DFT results

1. GeO6TiZn2 in #146: rigid-ion Morse (force field) volume per atom 10 A^3/atom